Calculations on marcasite-type RuP$_{2}$ (space group Pnnm) with the study of doping limits (r2SCAN, against HSE06's band edges) yield an E$_{C}$ − E$_{F}$ at the n-type doping limit of -0.94 eV and a Fermi-level limit for hole doping, measured upward from the top of the valence band of -0.47 eV. With DD-r2SCANH with spin-orbit coupling, we obtain for AgIn(SeO$_{4}$)$_{2}$ (space group C2/m) a difference between the lowest direct and fundamental band gaps (E$_{dir}$ − E$_{g}$) in DD-r2SCANH of 0.17 eV.